* Ru(0001), with a quarter layer of O in hcp hollows (2×2), I atom (bonded to Si) of intact adsorbed SiH2I2, coverage 0.99 per nm²: r2SCAN ΔSCF on r2SCAN+rVV10 geometries (remark: not checked against measurements; at best metastable, as a reacted form is lower) initial-state contribution to the I 3d5/2 core-level shift relative to I bonded to Si in gas-phase SiH2I2, with the work function of the adsorbate-free surface added -0.93 eV